Calculated properties

We ran DFT-r2SCAN on Tl2OsO2F4 [C2/m] and found that its formation energy relative to the convex hull is 18 meV/atom, its cohesive energy is 4.10 eV/atom, its crystallographic density D$_{x}$ is 7.99 g/cm³ and its ΔH$_{f}$ (incl. SOC) is -1.678 eV/atom.
When Cs$_{2}$HfS$_{3}$ [No. 63] is calculated with r2SCAN+rVV10, the formation energy relative to the convex hull is 0.0 meV/atom, the cohesive energy is 4.70 eV/atom, the crystallographic density D$_{x}$ is 4.57 g/cm³ and the ΔH$_{f}$ (incl. SOC) is -1.783 eV/atom.